Computed values

At the MN15-L level, Rb₂MnCl₄Br₂ (I4/mmm, tetragonal) shows a largest spin moment on one atom of 3.781 μB.
At the DFT (PBEsol) level, CoPtSi (F4̄3m, cubic) (on the lattice of IrPtSi) (remark: without LO-TO splitting) shows a highest zone-center phonon frequency of 323 cm-1.
According to DFT-LDA, AgMnCdAlO₄ (I4̄, tetragonal) has a density of states within about 0.4 eV of the Fermi level of 0.390 states/eV per atom, a spin polarisation near the Fermi level of 93.37 % and a largest spin moment on one atom of 4.493 μB.
At the r2SCAN meta-GGA level, MgCdGe2P4 (I-4) (remark: doubtful) shows a mean electron effective mass of 0.39 m_e.
According to r2SCAN meta-GGA, ordered Ga₀.₇₅Al₀.₂₅As₀.₅Sb₀.₅ (Pmm2, orthorhombic) (+0.8% biaxial strain in the (100) plane) has an energy relative to the unstrained cell of 1.388 meV/atom and a mean in-plane stress, positive in tension of 1.066 GPa.
According to r2SCAN meta-GGA, Ta₂NbWRu₂ (Cmmm, orthorhombic) (at 5 GPa) has a calculated band gap of 0.00 eV.
According to DFT-LDA, W₂AuPd₃ (Pmm2, orthorhombic) (+2.4% uniaxial strain along [001]) has a density of states within about 0.2 eV of the Fermi level of 0.545 states/eV per atom.
At the vdW-DF-C09 level, AuO2F6 (P-1) (at 3 GPa) shows a largest spin moment on one atom of 0.500 μB.
According to DFT (PBEsol), K₂SnF₆ (P3̄1m, trigonal) has a static dielectric constant of 5.2.
At the DFT-LDA level, SiTe₂ (Ibam, orthorhombic) (-1.5% biaxial strain in the (001) plane) (remark: without LO-TO splitting) shows a highest zone-center phonon frequency of 397 cm-1.
According to HLE17, CsRb₂ReO₄ (I4̄, tetragonal) has a calculated band gap of 2.04 eV.
At the DFT (PBEsol) level, Cu₂Ag₂SnSb (P4mm, tetragonal) (remark: without LO-TO splitting) shows a highest zone-center phonon frequency of 186 cm-1.